crystal; symmetry; system; theory; remark; result
Ta6VFe; I4/mmm; (100) surface, 4.5 Å film; GGA-PBEsol; -; density of states within about 0.2 eV of the Fermi level 1.463 states/eV per atom
TiMoAl2; Imm2, orthorhombic; (010) face, t_film = 12.6 Å; r2SCAN+SOC; -; density of states within about 0.2 eV of the Fermi level 0.650 states/eV per atom
WIr3; -; (100) film, about 9 Å thick ({0001} on the underlying hexagonal axes), with Co for the outermost Ir; GGA-PBEsol; -; "density of states within about 0.2 eV of the Fermi level 1.036 states/eV per atom; spin polarisation near the Fermi level -34.42 %; largest spin moment on one atom 1.319 μB"
Zr2TiNbN4; P4mm, tetragonal; (110) face, t_film = 8.9 Å; HSE; -; density of states within about 0.2 eV of the Fermi level 0.265 states/eV per atom
Mg3Sc3Pd2Au; -; (10-10) film, about 12 Å thick (on the ordered crystal's own axes), with In for the outermost Mg; HSE; -; density of states within about 0.2 eV of the Fermi level 0.586 states/eV per atom
Ba2SrMg; P4/mmm, tetragonal; (110) face, t_film = 18.3 Å; DFT-LDA; doubtful; density of states within about 0.2 eV of the Fermi level 1.384 states/eV per atom
MnNiSn; P63/mmc, hexagonal; -; r²SCAN; -; "density of states within about 0.2 eV of the Fermi level 0.561 states/eV per atom; spin polarisation near the Fermi level -52.12 %; largest spin moment on one atom 3.924 μB"
Pt2PdGe4; R-3m, rhombohedral; -; MS-PBEl; -; density of states within about 0.2 eV of the Fermi level 0.333 states/eV per atom